First-principles data

| compound | method | d$_{min}$(Rh_ads-Rh_surf) [Å] | minimum bond length from adsorbed-species carbon to surface rhodium [Å] | Rh–C bond length in the adsorbate [Å] | C–H bond length in the adsorbate [Å] | d$_{max}$(C-C) within the adsorbate [Å] |
|---|---|---|---|---|---|---|
| Rh(CH$_{2}$CHCH$_{2}$)* on Rh(100) | rev-vdW-DF2 | 2.48 | 2.12 | 2.06 | 1.10 | 1.47 |